DFT results

monoclinic Na2GeBr3Cl2I [No. 8] was studied in GGA-PBEsol (remark: doubtful), where its direction-averaged hole mass m_h (harmonic mean) equals 1.637 m₀.